## cubic Na₃SbSe₄ (001) surface, 18.5 Å thick layer
r²SCAN+D4 results
remark: doubtful: it includes the strain energy of another functional's geometry
surface energy γ: 0.30 J m-2

## wurtzite CdTe (101̄0) surface, 11.9 Å thick layer
PBEsol results
surface energy γ: 0.25 J m-2

## IrCuAl₂ (110) surface [Cmme, No. 67], 8.7 Å thick layer
PET-OMat-S (machine-learned potential) results
surface energy γ: 1.53 J m-2

## YTeF (100) surface [P4/nmm, No. 129], 12.2 Å thick layer
LAK results
remark: doubtful: it includes the strain energy of another functional's geometry
surface energy γ: 0.48 J m-2

## TiSiO4 [Cmmm], (100) surface, 15.7 Å film
r²SCAN results
surface energy γ: 0.91 J m-2

## Li [Fm-3m], (001) surface, 17.2 Å film
PW91 results
remark: doubtful: it includes the strain energy of another functional's geometry
surface energy γ: 0.48 J m-2

## YAl2N3 [Cmc21], (110) surface, 10.0 Å film
rev-vdW-DF2 results
remark: doubtful: it includes the strain energy of another functional's geometry
surface energy γ: 1.85 J m-2

## HfZrSe4 [R-3m], (11-20) surface, 9.9 Å film
r²SCAN results
remark: doubtful: it includes the strain energy of another functional's geometry
surface energy γ: -0.36 J m-2

## marcasite-type RuTe₂ (100) surface [Pnnm, No. 58], 5.3 Å thick layer
PBE results
surface energy γ: 1.34 J m-2

## Zr2Ga [I4/mcm], (101) surface, 6.3 Å film
PBEsol results
surface energy γ: 1.89 J m-2

## CoPtSi₂ (010) surface [Pmc2₁, No. 26], 11.8 Å thick layer
LDA results
remark: doubtful: it includes the strain energy of another functional's geometry
surface energy γ: 2.63 J m-2

## V2MnFe [P4/mmm], (110) surface, 6.0 Å film
r²SCAN results
remark: doubtful
surface energy γ: 2.34 J m-2